hybrid DFT (HSE06) run on Rb2S4U in I4/mmm finished: calculated bandgap energy = 1.38 eV
r²SCAN+rVV10 run on HgRuBr6 in C2/m finished: ΔE_hull = 16 meV atom⁻¹, cohesive energy Ec = 2.44 eV per atom, volumetric mass density = 5.60 g/cm^3, formation energy per atom including spin-orbit coupling = -0.399 eV per atom